We ran PBE+U on Mn4Pb2O9F2 [C2/m] and found that its total magnetic moment per atom is 0.71 μB/atom. We ran DFT (PBE) on Au$_2$MnLa [P4/mmm] and found that its total magnetic moment per atom is 1.03 μB/atom.